Simulation summary

Calculations on Zr3Rh2AuAl3 in P-62m, No. 189 with DFT (r2SCAN) yield a ρab (phonon-limited, 300 K) of 153.2 μΩ·cm, a ρc (phonon-limited, 300 K) of 11.78 μΩ·cm, an electron-phonon coupling strength λ of 0.248 and an electron mean free path at 300 K of 13.29 nm.

Calculations on MgGa3 in I4/mmm with DFT-PBEsol yield a ρab (phonon-limited, 300 K) of 9.676 μΩ·cm, a ρc (phonon-limited, 300 K) of 10.43 μΩ·cm, an electron-phonon coupling strength λ of 0.880 and an electron mean free path at 300 K of 7.778 nm.